DFT results

formula & space group & case & method & remark & result \\
\hline
In2Ga3Al3As8 & R3m & C incorporated on the As sublattice (site 5 of 8), 4.17% C & r2SCAN-L & doubtful & calculated largest spacing between adjacent energy levels near the Fermi level 0.519 eV \\
BaGaGe & P63/mmc & Ca substituting for Ba (site 2 of 2), 1 in 12 & HSE & - & D(E) averaged from about 0.4 eV below to about 0.4 eV above EF 0.361 states/eV per atom \\
RaMg2S3 (010) & Immm & 10.4 Å film & HISS & - & calculated energy gap 3.7 eV \\
TiCoNi2Al2 & Cmmm & - & GGA-PBEsol & - & D(E) averaged from about 0.2 eV below to about 0.2 eV above EF 0.552 states/eV per atom; G_VRH 74.38 GPa; polycrystalline Young's modulus (Hill) 196.1 GPa; ν_VRH 0.318; polycrystalline longitudinal elastic wave velocity vl 6.606 km s⁻¹; shear sound speed (polycrystalline) 3.410 km s⁻¹ \\
Ag5Al4 & I4/mmm & (110) surface, 12.3 Å film & HSE & doubtful & D(E) averaged from about 0.2 eV below to about 0.2 eV above EF 0.217 states/eV per atom \\
PtPd4Se8 & R-3m & neutral Pt vacancy, 52-atom cell & DFT-LDA & doubtful & D(E) averaged from about 0.4 eV below to about 0.4 eV above EF 0.430 states/eV per atom \\
Mn3Ge (10-11) & P63/mmc & 12.0 Å film & HSE & - & D(E) averaged from about 0.2 eV below to about 0.2 eV above EF 0.388 states/eV per atom; near-EF spin polarization -14.26 %; largest single-site spin moment (m_max) 3.862 μ_B \\
TaSe2H & R3m & sheet, 1 layer & r2SCAN+D3(BJ) & - & enthalpy of formation -0.8 eV per atom \\
Hf2CuGa2 (100) & P4/mbm & 12.7 Å film & GGA-PBEsol & - & D(E) averaged from about 0.2 eV below to about 0.2 eV above EF 0.496 states/eV per atom \\
CaCo2SiP (100) & I4mm & 3.8 Å film & r2SCAN+rVV10 & - & electron work function 4.1 eV \\
MgZn2SSe2 & I-4m2 & - & SevenNet-0 (machine-learned potential) & without LO-TO splitting & highest optical phonon frequency at Γ 296 1/cm \\
indium arsenide (InAs) & - & Zr incorporated on the In sublattice, 1 in 27 & r²SCAN & doubtful & substitution energy 0.0 eV \\
Co5Ni4CuAg2 & Cm & - & BEEF-vdW & doubtful: it includes the strain energy of another functional's geometry & mixing energy relative to Co5Ni4Cu3 and Co5Ni4Ag3 in the Cm structure 33.68 meV per atom \\
Sr6Rh2Ag & P-31m & Pd substituting for Rh, 25% Pd & HISS & - & D(E) averaged from about 0.4 eV below to about 0.4 eV above EF 0.490 states/eV per atom \\
GaAlSe3 & C2/m & isolated sheet, 1 layer & r2SCAN+D3(BJ) & doubtful & conduction-band effective mass 0.67 m₀ \\
In2Ga4PAs5 & Cm & neutral As vacancy (site 5 of 5), 36-atom cell & r²SCAN & - & average outward displacement of the defect's nearest neighbors -0.215 Å; displacement d_max of the most displaced host atom 0.696 Å \\
Rh4Ni & I4/m & - & GGA-PBEsol & - & bulk modulus B 282 GPa \\
PdNiAu6 & I4/mmm & - & GGA-PBEsol & - & cell parameter a 4.029 Å; c 15.65 Å; ρ_calc 17.60 g/cc; mean distance to the closest neighbouring atom 2.756 Å; minimum atomic pair distance r_min 2.725 Å \\
InAl3AsSb3 & Pm & neutral Sb vacancy (next to 2 Al and 2 In), 32-atom cell & GGA-PBEsol & doubtful & total magnetization of the cell 0.143 μ_B; largest single-site spin moment (m_max) 0.015 μ_B \\
Ag4Sn & I4/m & - & GGA-PBEsol & - & stiffness matrix element C33 126.7 GPa; stiffness matrix element C44 39.61 GPa; ν_VRH 0.382; polycrystalline longitudinal elastic wave velocity vl 3.710 km s⁻¹; shear sound speed (polycrystalline) 1.621 km s⁻¹; θD^el 208.7 K \\
Au3Cu5Sn8 & P-3m1 & neutral H in an interstitial position, 48-atom cell & HISS & - & D(E) averaged from about 0.4 eV below to about 0.4 eV above EF 0.268 states/eV per atom \\
Fe3GaSi2 & P6/mmm & - & GGA-PBEsol & - & bulk modulus B 179 GPa \\
Ga4Al2P3Sb3 & P3m1 & neutral Ga on the Al site (next to 3 P and 1 Sb), 36-atom cell, from the pure elements & TM & doubtful: it includes the strain energy of another functional's geometry & defect formation enthalpy ΔHf 0.2 eV \\
Cs2SrPb2Se4 & C2/m & - & MACE-MPA-0 (machine-learned potential) & - & enthalpy of formation -1.1 eV per atom \\